[r2SCAN+rVV10] Ti3SnS8 in P-3m1: formation enthalpy = -1.27 eV atom⁻¹
[PET-MAD-S 1.6 (machine-learned potential)] MoReS4 in Pm, 2D sheet, 1 layer thick (remark: doubtful: it includes the strain energy of another functional's geometry): formation enthalpy = -0.68 eV atom⁻¹
[DFT (LDA)] Y2ScGaAlN5 in Cm (remark: doubtful: it includes the strain energy of another functional's geometry): formation enthalpy = -1.52 eV atom⁻¹
[PET-OMat-S (machine-learned potential)] Sb8Se6Te3S3, sheet: formation enthalpy = -0.20 eV atom⁻¹
[DFT-PBE] hexagonal BaVSe3 in P63/mmc: formation enthalpy = -1.21 eV atom⁻¹
[AM05] CoPt2CuAl8 in Cmmm (remark: doubtful: it includes the strain energy of another functional's geometry): formation enthalpy = -0.37 eV atom⁻¹
[BLYP] V4Co2Ni2SiGe3 in Fmm2 (remark: doubtful: it includes the strain energy of another functional's geometry): formation enthalpy = -0.26 eV atom⁻¹
[DFT-PBEsol] KNa2AsO4 in I-42m: formation enthalpy = -1.75 eV atom⁻¹
[PET-OMAD-S (machine-learned potential)] VSn2SSe5 in Cm, 2D sheet, 1 layer thick (remark: doubtful: it includes the strain energy of another functional's geometry): formation enthalpy = -0.43 eV atom⁻¹
[MACE-MPA-0 (machine-learned potential)] ScGaAl2O6 in Pm: formation enthalpy = -2.93 eV atom⁻¹
[DFT-PBEsol] InGaTe5 in I-4: formation enthalpy = -0.20 eV atom⁻¹
[r2SCAN+D4] NaCl-type SrTe (remark: doubtful: it includes the strain energy of another functional's geometry): formation enthalpy = -2.04 eV atom⁻¹
[PET-OMat-S+D3(BJ) (machine-learned potential)] InGa2Al2Sb5 in R3m: formation enthalpy = -0.05 eV atom⁻¹
[MACE-MPA-0 (machine-learned potential)] ZrSnS4 in P2/m (remark: doubtful: it includes the strain energy of another functional's geometry): formation enthalpy = -0.91 eV atom⁻¹
[PET-MAD-S 1.6 (machine-learned potential)] Pb2SSe in P3m1: formation enthalpy = -0.64 eV atom⁻¹
[SCAN] NbC in F-43m (remark: doubtful: it includes the strain energy of another functional's geometry): formation enthalpy = -0.13 eV atom⁻¹ [measured: NbC (Fm-3m): formation enthalpy -138 kJ/mol (298 K)]